crystal  case  method  remark  result
clean ruthenium (0001) surface  bis(ethylcyclopentadienyl)ruthenium adsorbed on a full inhibitor layer of methoxytrimethylsilane (bound by SiMe3(OMe) → SiC4H11O* + ½ H2; 2.5 per nm²), 1.57 nm² supercell  transition-state theory on rev-vdW-DF2//r²SCAN+rVV10  not checked against measurements; with estimated vibrations  log10 of the rate constant of molecular desorption in s⁻¹ (150 °C) 12.4
methylated a-SiO₂ (SiOCH model) with 2.8 Si-CH₃ and 1.4 OH per nm²  tricarbonyl(1,3-cyclohexadiene)ruthenium adsorbed on a full inhibitor layer of acetic acid (bound by AcOH + OH* → C2H3O2* + H2O; 0.7 per nm²), 1.45 nm² supercell  transition-state theory on optB88-vdW//r²SCAN+rVV10  not checked against measurements; one patch of a glass that a learned potential made; the slab may have a lower form; with estimated vibrations  log10 of the rate constant of molecular desorption in s⁻¹ (150 °C) 10.2; log10 of the rate constant of molecular desorption in s⁻¹ (250 °C) 11.7; log10 of the rate constant of molecular desorption in s⁻¹ (350 °C) 12.7
clean tungsten (110) surface  tetrakis(dimethylamido)hafnium adsorbed on a full inhibitor layer of (dimethylamino)trimethylsilane (bound by SiMe3(NMe2) → SiC5H14N* + ½ H2; 2.0 per nm²), 1.48 nm² supercell  transition-state theory on r²SCAN+rVV10  not checked against measurements; with estimated vibrations  log10 of the rate constant of molecular desorption in s⁻¹ (150 °C) 12.2